Calculated properties

## CuIn(100) surface (I4/m), 4.7 Å film
DFT (r2SCAN) results
mean nearest-neighbour distance: 2.565 Å
slab thickness between the outermost nuclei: 3.034 Å
min. internuclear distance: 2.421 Å

## SrCaGe (P-62m), (10-10) surface, 20.8 Å film
DFT (r2SCAN) results
remark: doubtful
work function φ: 2.15 eV

## Na2TlPS4 (I-42m)
DFT-PBEsol results
remark: doubtful: the cell is unstable against strain in DFT
stiffness matrix element C11: 52.83 GPa
stiffness matrix element C12: 19.42 GPa
stiffness matrix element C13: 17.13 GPa
stiffness matrix element C33: 34.34 GPa
stiffness matrix element C44: 4.61 GPa

## Ti3TaIn2 (P-3m1)
MACE-MPA-0 (machine-learned potential) results
B0: 128 GPa

## CrZnSF5 (P1), Hg substituting for Zn (HgZn) (4-fold site), 1 in 4
rMS-RPBEl results
remark: doubtful: it includes the strain energy of another functional's geometry
substitutional energy: 2.29 eV

## Y2O2BrI (P4mm), Te substituting for Br, 1 in 4
SCAN+rVV10 results
remark: doubtful: differences from other cells or methods may come from unequal k-meshes, smearings or other settings
largest single-site spin moment (m_max): 0.432 μB

## BaPbTi2O6 (Pmm2)
DFT (r2SCAN) results
atomic volume: 12.8 Å³ per atom

## LaPtAuAl2 (P4/nmm)
hybrid DFT (HSE06) results
remark: doubtful: it includes the strain energy of another functional's geometry
ΔEf: -1.05 eV atom⁻¹